{"formula": "monoclinic hafnium oxide", "case": "sulfur-yttrium pair (SO–YHf), charge 0, spin 1/2, on the O site with 3 Hf at a mean 2.08 Å, about C1 symmetry, nucleus: Y with 6 O at 2.16 to 2.32 Å and 1 S at 2.90 Å, part of the defect, 2.9 Å from the atom with the most spin", "xc": "r2SCAN on HSE06 geometries", "remark": "this charge is never the stable one; the isotropic part lacks core polarization", "isotropic ⁸⁹Y hyperfine coupling a [MHz]": -4.28, "axial ⁸⁹Y hyperfine coupling b (A∥ = a + 2b) [MHz]": -1.75}